First-principles data

Sr$_{4}$AuHg$_{3}$ (space group Pmm2, no. 25) by DFT-PBEsol (remark: doubtful: it relaxed to a cell whose proportions differ from the given one's by over 8%) -> near-Fermi-level density of states (DOS, window half-width ≈ 0.2 eV) 0.831 states/eV per atom, VRH shear modulus G 10.67 GPa, E$_{Hill}$ 28.78 GPa, VRH Poisson's ratio 0.349, polycrystalline longitudinal sound velocity 2.454 km s⁻¹, transverse wave speed c$_{T}$ in a polycrystalline solid 1.181 km s⁻¹
Sr$_{4}$Se$_{3}$ (space group R$\bar{3}$m, no. 166) by PET-OMat-S (machine-learned potential) -> B$_{0}$ 26 GPa
MgZrIrRh (space group P$\bar{4}$2m, no. 111) by r²SCAN+rVV10 -> mean atomic volume 16.1 Å3/atom
RuIr$_{7}$ (space group Fm$\bar{3}$m, no. 225) by DFT-PBEsol -> near-Fermi-level density of states (DOS, window half-width ≈ 0.2 eV) 0.962 states/eV per atom
CoSnF6 (space group I4/m), spins alternating (110) planes by HISS -> magnetic moment per atom 0.00 Bohr magnetons per atom
Ag2Sn3Pb (space group Pn-3m), on the lattice of Cu2Sn3Pb by DFT-r2SCAN -> calculated electronic band gap 0.00 eV
HfAu$_{5}$ (space group Cmmm, no. 65), lattice fixed to that of HfRh$_{5}$ by DFT-r2SCAN -> calculated electronic band gap 0.00 eV
Pb$_{5}$SnZnSe$_{7}$ (space group R3m, no. 160), +2% [0001] uniaxial strain by DFT-PBEsol -> total energy per atom referenced to zero strain 1.475 meV/atom, uniaxial normal stress (compression negative) 0.918 GPa
C$_{7}$H$_{4}$Br$_{2}$O (space group P2$_{1}$/m, no. 11), biaxially strained by +3% in the (010) plane by DD-RSH-CAM -> calculated electronic band gap 4.23 eV
PdPt$_{6}$Ni$_{5}$ (space group Immm, no. 71) by EAM (force field) -> VRH shear modulus G 58.26 GPa, E$_{Hill}$ 160.9 GPa, VRH Poisson's ratio 0.381, polycrystalline longitudinal sound velocity 4.256 km s⁻¹, transverse wave speed c$_{T}$ in a polycrystalline solid 1.869 km s⁻¹, elastic Debye temperature θ$_{D}$ 267.0 K
TiW$_{2}$Al$_{2}$ (space group P4/mbm, no. 127) by HSE12 -> mean atomic volume 15.2 Å3/atom
In$_{3}$Al$_{3}$As$_{2}$Sb$_{4}$ (space group P3m1, no. 156) by DFT (LDA) -> mean atomic volume 28.7 Å3/atom